[DFT (PBEsol)] AlB2-type ZrB₂ [P6/mmm, No. 191], Mg_Zr center, substituted fraction x = 1/8: DOS within ~0.4 eV of EF = 0.139 states/eV per atom
[DFT-LDA] δ-SnAu [P6₃/mmc, No. 194], Mo_Au center, substituted fraction x = 1/16: DOS within ~0.4 eV of EF = 0.443 states/eV per atom
[HSE06 hybrid DFT] SnAl₄Au₃Y₂ [C222, No. 21], Zn_Al center (site 1 of 3), substituted fraction x = 1/12: DOS within ~0.4 eV of EF = 0.275 states/eV per atom
[HSE06 hybrid DFT] Hf5Ge3 [P63/mcm], W substituting for Ge, 1 in 12: DOS within ~0.4 eV of EF = 0.415 states/eV per atom
[BLYP] β-WB [Cmcm, No. 63]: DOS within ~0.4 eV of EF = 0.385 states/eV per atom
[DFT (PBEsol)] Pd₂NpSi₂ [I4/mmm, No. 139], Zn_Si center, substituted fraction x = 1/10 (remark: not the ground state): DOS within ~0.4 eV of EF = 1.664 states/eV per atom, spin polarisation in the vicinity of the Fermi level = 60.79 %, total spin magnetic moment of the cell = 19.27 μB, largest atomic spin magnetic moment = 3.446 μB
[r2SCAN meta-GGA] Ni₉Fe₂Ta [P4/mmm, No. 123], neutral Ta_Fe center, 48 atoms/cell: DOS within ~0.4 eV of EF = 0.518 states/eV per atom, spin polarisation in the vicinity of the Fermi level = -50.56 %, total spin magnetic moment of the cell = 35.26 μB, largest atomic spin magnetic moment = 3.358 μB
[TM] IrBa₂O₄ [I4/mmm, No. 139], Se_O center (next to 1 Ir), substituted fraction x = 1/20: DOS within ~0.4 eV of EF = 0.505 states/eV per atom